First-principles data

We ran rev-vdW-DF2 on solid Mg2(NiPr2)2(tBu)2 (molecular crystal, space group P21/c, 4 formula units per primitive cell) and found that its average Mg–C bond length is 2.169 Å, its average Mg–N bond length is 2.113 Å, its ⟨d(Mg–Mg)⟩ for bridged pairs is 2.915 Å, its closest approach of carbon and hydrogen atoms in different molecules is 2.87 Å, its minimum intermolecular H–H distance is 2.30 Å and its minimum intermolecular C–C distance is 3.57 Å.